Computed values

ordered BeTe0.5S0.5 (#122); r2SCAN (remark: signs depend on the cell's orientation); piezoelectric coefficient e14 0.27 C m⁻²; piezoelectric coefficient e36 0.26 C m⁻²